DFT results

[GGA-PBEsol] MoW3NbC5 (space group P3m1): elastic constant C33 = 902.9 GPa, elastic constant C44 = 244.3 GPa, Poisson's ratio (Hill average) = 0.237, longitudinal speed of sound in a polycrystal = 7.365 km/s, transverse speed of sound in a polycrystal = 4.324 km/s, elastic Debye temperature = 652.8 K
[GGA-PBEsol] Pd3Ti3GeSi2 (space group P-62m): elastic constant C33 = 233.9 GPa, elastic constant C44 = 105.5 GPa, Poisson's ratio (Hill average) = 0.303, longitudinal speed of sound in a polycrystal = 6.188 km/s, transverse speed of sound in a polycrystal = 3.292 km/s, elastic Debye temperature = 446.0 K
[GGA-PBEsol] HfTiSb (space group I4/mmm): elastic constant C33 = 219.6 GPa, elastic constant C44 = 17.45 GPa, Poisson's ratio (Hill average) = 0.378, longitudinal speed of sound in a polycrystal = 4.004 km/s, transverse speed of sound in a polycrystal = 1.771 km/s, elastic Debye temperature = 218.8 K
[r²SCAN] In4P2AsSb (space group P-42m): elastic constant C33 = 84.55 GPa, elastic constant C44 = 37.47 GPa, Poisson's ratio (Hill average) = 0.286, Vickers hardness (empirical estimate) = 4.389 GPa, longitudinal speed of sound in a polycrystal = 4.316 km/s, transverse speed of sound in a polycrystal = 2.364 km/s
[GGA-PBEsol] Ca2KRbSb2 (space group P4mm): elastic constant C33 = 32.07 GPa, elastic constant C44 = 6.23 GPa, Poisson's ratio (Hill average) = 0.291, longitudinal speed of sound in a polycrystal = 3.191 km/s, transverse speed of sound in a polycrystal = 1.731 km/s, elastic Debye temperature = 170.2 K
[GGA-PBEsol] Mo3NbTi (space group R3m): elastic constant C33 = 293.9 GPa, elastic constant C44 = 111.4 GPa, Drude plasma energy (mean over directions) = 5.756 eV, Drude plasma energy (in the basal plane) = 5.779 eV, Drude plasma energy (along c) = 5.710 eV, resistivity times mean free path, ρλ (mean over directions) = 8.312 10⁻¹⁶ Ω m²
[SOGGA11] AuNaK2O (space group P4/mmm): elastic constant C33 = 34.00 GPa, elastic constant C44 = 10.87 GPa, Poisson's ratio (Hill average) = 0.240, longitudinal speed of sound in a polycrystal = 2.962 km/s, transverse speed of sound in a polycrystal = 1.732 km/s, elastic Debye temperature = 178.4 K
[r²SCAN] ordered AlAs0.8Sb0.2 (space group I-4m2): elastic constant C33 = 108.8 GPa, elastic constant C44 = 53.45 GPa, Poisson's ratio (Hill average) = 0.255, Vickers hardness (empirical estimate) = 6.325 GPa, longitudinal speed of sound in a polycrystal = 5.763 km/s, transverse speed of sound in a polycrystal = 3.306 km/s
[GGA-PBEsol] Ru3WSi4 (space group R3): elastic constant C33 = 447.4 GPa, elastic constant C44 = 83.77 GPa, Poisson's ratio (Hill average) = 0.304, longitudinal speed of sound in a polycrystal = 6.342 km/s, transverse speed of sound in a polycrystal = 3.367 km/s, elastic Debye temperature = 473.8 K
[GGA-PBEsol] Li2BaSnO4 (space group I-42m): elastic constant C33 = 98.59 GPa, elastic constant C44 = 25.24 GPa, Poisson's ratio (Hill average) = 0.315, longitudinal speed of sound in a polycrystal = 4.801 km/s, transverse speed of sound in a polycrystal = 2.493 km/s, elastic Debye temperature = 346.4 K
[GGA-PBEsol] InAl2Sb3 (space group I-4m2): elastic constant C33 = 72.60 GPa, elastic constant C44 = 33.02 GPa, Poisson's ratio (Hill average) = 0.280, Vickers hardness (empirical estimate) = 3.901 GPa, longitudinal speed of sound in a polycrystal = 4.209 km/s, transverse speed of sound in a polycrystal = 2.328 km/s
[HSEsol] In2Zr3Lu (space group P-3m1): elastic constant C33 = 172.5 GPa, elastic constant C44 = 51.95 GPa, Poisson's ratio (Hill average) = 0.270, longitudinal speed of sound in a polycrystal = 4.472 km/s, transverse speed of sound in a polycrystal = 2.511 km/s, elastic Debye temperature = 294.4 K